compound; system; method; remark; result
bare (111) facet of bixbyite-structured In2O3; ligand transfer O* + SOF2 → O-SOF* + F*, which hands F to a top In atom (originally bonded to 5 O), simulation cell with a 1.78 nm² cross-section parallel to the surface; ωB97M-V//r²SCAN+rVV10; "not checked against measurements; a higher saddle may lie on the way; a ligand has nearly transferred in the adsorbed state"; "activation energy from the adsorbed state 1.15 eV; max_(i<j) (E_j − E_i) along the reaction path 1.15 eV"
α-cristobalite SiO2(101) at a hydroxyl coverage of 4.9 nm⁻² (one OH per silanol Si); reaction O-H* + Mg(EtCp)2 → O-Mg(EtCp)* + EtCpH (first ligand exchange), calculated in a cell of 1.63 square nanometers; HSE06-D3(BJ)//r²SCAN+rVV10 with a ωB97M-V cluster correction; r2SCAN+rVV10 missed its lab check on barriers; "activation energy from the adsorbed state 0.37 eV; E_TS relative to the separated reactants -0.70 eV; E_a,rev, largest minimum-to-saddle rise 0.84 eV"
β-Si3N4(0001) at surface densities of 6.0 F nm⁻² and 6.0 NH nm⁻²; etch step (*N)2(*NH)SiF + H2O(g) → (*N)(*NH)SiF(OH) + *NH (H2O breaking the Si-N back bond (to *N)), computational cell spanning 1.50 nm² in the surface plane; RPBE//r²SCAN+rVV10; r2SCAN+rVV10 missed its lab check on barriers; "activation energy from the adsorbed state 1.92 eV; barrier height relative to the separated reactants 1.86 eV; reverse barrier height 0.33 eV"
β-ZrF4(100); ligand transfer F* + In(CH3)3 → CH3* + InF(CH3)2, which hands CH3 to a top Zr atom (originally bonded to 6 F), 1.54 nm² cell; HSE06-D3(BJ)//r²SCAN+rVV10; "r2SCAN+rVV10 missed its lab check on barriers; a lower path may exist"; "activation energy from the adsorbed state 0.38 eV; TS energy relative to separated reactants -0.70 eV; E_a,rev (from the adsorbed products) 0.09 eV"
fluorinated (1-102) surface of α-Al2O3, with terminal and bridging F at 8.2 and 8.2 nm⁻² respectively; etch step *AlF + *O + HF(g) + HF(g) → *AlF-F + *O-H + HF(g), where F is shared with Al (HF splitting its H-F bond over AlF and O, with a second HF as the proton's relay), at a site with one Al that starts bonded to O at 1.83, O at 1.85, O at 1.88, O at 1.94, O at 2.00 and F at 1.93 Å, 1.22 nm² cell; rev-vdW-DF2//r²SCAN+rVV10; "not checked against measurements; a barrierless path may exist; a higher saddle may lie on the way; the barrier may be largely the molecule's release from another site; the saddle covers only a later part of the step; the surface is metastable, as it has a lower form"; "activation energy from the adsorbed state 2.37 eV; barrier height relative to the separated reactants 0.37 eV"
clean Co(0001); reaction AlHMe2 → AlMe2* + H* (dissociative adsorption), cell cross-section 0.84 nm² parallel to the surface; r²SCAN+rVV10; "this method missed its lab check on barriers; no saddle was found"; E_a from the start of the path 0.00 eV
amorphous phase of TiO2; reaction Ti-O + CH3OH → Ti-OCH3 + H-O of one molecule with one Ti-O bond, for the bond with the lowest-energy transition state found; rev-vdW-DF2 on r²SCAN+rVV10 geometries; "barely checked against measurements; a learned potential made the glass; probably about 0.2 eV too low, to judge by coupled cluster on molecules; the search is unsure in glasses with a metal; the molecule may have easier ways to react; the attacked bond doesn't fully break"; transition-state energy above the molecule's lowest state beside the bond 0.19 eV
α-AlF3(01-12) at its sixfold site; ligand transfer F* + Ga(NMe2)3 → NMe2* + GaF(NMe2)2, which hands NMe2 to a top Al atom (originally bonded to 6 F), 1.92 nm² cell; RPBE//r²SCAN+rVV10; "r2SCAN+rVV10 missed its lab check on barriers; the saddle may be that of another motion"; "activation energy from the adsorbed state 1.69 eV; TS energy relative to separated reactants 1.21 eV; E_a,rev (from the adsorbed products) 0.95 eV; overall barrier including desorption (largest rise from any state to a later one) 1.69 eV"
stepped silicon (001)-(2×1) surface, rebonded SB edge structure, all other surface sites capped by H; reaction Cl* + H* → HCl(g) (recombinative desorption) at the two atoms of the upper terrace's last dimer (Ge-Cl and Ge-H), cell cross-section 4.73 nm² parallel to the surface; HSE06-D3(BJ)//r²SCAN+rVV10; "r2SCAN+rVV10 missed its lab check on barriers; no saddle was found"; forward reaction barrier, E_a,fwd 2.15 eV
hydrogenated amorphous silicon, with 10% H (modelled as H12Si108); reaction Si-H + HCl → Si-Cl + H2 of one molecule with one Si-H bond, at one 1.5 Å bond picked for a low product, with the attacked Si bonded to 1 H and 3 Si, and the leaving H to 1 Si; r²SCAN on r²SCAN+rVV10 geometries; "barely checked against measurements; a learned potential made the glass; probably about 0.2 eV too low, to judge by coupled cluster on molecules"; transition-state energy above the molecule's lowest state beside the bond 0.88 eV
amorphous Y2Si2O7; reaction Si-O + HF → Si-F + H-O of one molecule with one Si-O bond, at one 1.57 Å bond picked for a low transition state, with the attacked Si bonded to 4 O, and the leaving O to 1 Si and 2 Y at angles of 125° and 140° to the bond; r²SCAN+rVV10; "barely checked against measurements; a learned potential made the glass; other bonds change too; probably about 0.2 eV too low, to judge by coupled cluster on molecules; the search is unsure in glasses with a metal; the highest of 2 saddles; includes the molecule's move from another atom, where it may react more easily; the attacked bond doesn't fully break"; transition-state energy above the molecule's lowest state beside the bond 0.23 eV
clean (2×1)-reconstructed Ge0.875Sn0.125(001) under −1.9% epitaxial strain, matched to Ge; reaction SiH3CH3(g) → SiH2CH3* + H* (dissociative adsorption) at the two atoms of one dimer (bare Ge and bare Ge), cell cross-section 2.56 nm² parallel to the surface; RPBE//r²SCAN+rVV10; "r2SCAN+rVV10 missed its lab check on barriers; a lower path may exist; one random arrangement of the alloy"; "activation energy from the adsorbed state 0.72 eV; transition state energy with respect to the isolated reactants 0.90 eV; activation energy of the reverse reaction 1.53 eV; ΔE‡_overall, largest rise from any state to a subsequent one 0.90 eV"